DFT results

With HSE, we obtain for Si at the C position (SiC) in GaMo2C (space group R3m) (1/7 substitution) a density of states within about 0.4 eV of the Fermi level of 0.386 states/eV per atom.